Simulation summary

crystal  space group  method  result
Ca5P3  #140  r2SCAN+rVV10  hole mass (in the ab plane) 1.4 m_e; hole mass (along c) 0.64 m_e
RbLiBiF6  #163  DFT-r2SCAN  hole mass (in the ab plane) 8.0 m_e
Cs2KRhOF5  #107  DFT-r2SCAN  hole mass (in the ab plane) 7.0 m_e
GdNb2O6  #2  DFT-r2SCAN  hole mass (at 4° from c) 0.94 m_e; hole mass (at 27° from a) 5.2 m_e; hole mass (at 13° from the normal to the ac plane) 14 m_e
PaOBr  #10  r2SCAN+rVV10  hole mass (along a) 7.4 m_e; hole mass (along b) 12 m_e
delafossite AgCrO2  R-3m  r2SCAN+U  hole mass (in the ab plane) 3.1 m_e
NaV4O10  P-1  r2SCAN+U  hole mass (at 4° from b) 5.5 m_e; hole mass (at 11° from the normal to the bc plane) 13 m_e
LaCeH2S2  #187  DFT-r2SCAN  hole mass (in the ab plane) 23 m_e